## ordered Hf0.25Zr0.25Ti0.5O2 in Pmm2
B3LYP+D3(BJ) results
calculated band gap: 4.08 eV

## SnGe2O6 in C222
PBE results
calculated band gap: 2.65 eV

## ordered Cd0.25Hg0.25Zn0.5Te in Cm, uniaxially strained by +3% along [010], zero transverse strain
PBE results
calculated band gap: 0.21 eV

## W2MoN3 in Imm2, -1.2% biaxial strain in the (001) plane
PBEsol results
calculated band gap: 0.00 eV

## B1 BaS, (001) biaxial strain, ε = +1.5%
HSE06@PBE results
calculated band gap: 3.04 eV
measured: unstrained BaS (NaCl structure, Fm-3m): band gap = 3.81 eV (2 K, indirect, X-Gamma)

## ordered Mg0.25Cd0.5Zn0.25S in P3m1, uniaxial strain ∥ [11-20]: +1.6%
PBEsol results
calculated band gap: 1.32 eV

## TiSi2O6 in C222, at 6 GPa
PBE results
calculated band gap: 4.37 eV

## TlPb2 in P6/mmm
revPBE results
calculated band gap: 0.00 eV

## CaPbSn2O6 in Pmm2, at 2.5 GPa
r²SCAN results
calculated band gap: 1.85 eV

## HfGeSi2O8 in I-4m2, on the lattice of HfSnSi2O8
LAK results
calculated band gap: 1.55 eV

## wurtzite LiCl
PBE0 results
calculated band gap: 8.03 eV
measured: LiCl (NaCl structure, Fm-3m): band gap = 9.4 eV

## CdZnSi2O6 in R3, +1.5% biaxial strain in the (0001) plane
r²SCAN results
calculated band gap: 3.57 eV